Computed values

Task: estimate the hybrid DFT (HSE06) result for Ag₃BSe₄ (Pmn2₁, #31).
Answer: computed VBM–CBM gap 0.00 eV

Task: estimate the DFT (r2SCAN) result for Na₃Sr₃TcO₈ (R3̄m, #166).
Answer: computed VBM–CBM gap 1.00 eV

Task: estimate the r2SCAN+U result for V₁₁Sb₉O₄₀ (P1̄, #2).
Answer: computed VBM–CBM gap 0.79 eV

Task: estimate the hybrid DFT (HSE06) result for Sr₂GaSiP (P2₁/m, #11).
Answer: computed VBM–CBM gap 0.44 eV

Q: What does hybrid DFT (HSE06) give for CaRh2TeO6 (R3)?
A: The computed VBM–CBM gap is 1.97 eV.

Task: estimate the hybrid DFT (HSE06) result for CdAu2I4 (I-4).
Answer: computed VBM–CBM gap 1.94 eV

Q: What does DFT (r2SCAN) give for ZrTiMn₂ (P4/mmm, #123)?
A: The computed VBM–CBM gap is 0.00 eV.

Task: estimate the hybrid DFT (HSE06) result for Ag₂AtF·H₂O (P2₁, #4).
Answer: computed VBM–CBM gap 1.49 eV

Q: What does hybrid DFT (HSE06) give for Cr2UVO8 (Cmmm)?
A: The computed VBM–CBM gap is 1.91 eV.

Q: What does DFT (r2SCAN) give for Cu₃AmTe₃ (R3̄, #148)?
A: The computed VBM–CBM gap is 0.00 eV.

Task: estimate the GW (G0W0 from HSE06) result for CdIn₄As₄Se (R3m, #160).
Answer: computed VBM–CBM gap 0.51 eV

Task: estimate the hybrid DFT (HSE06) result for InI₂Br (P1, #1).
Answer: computed VBM–CBM gap 2.62 eV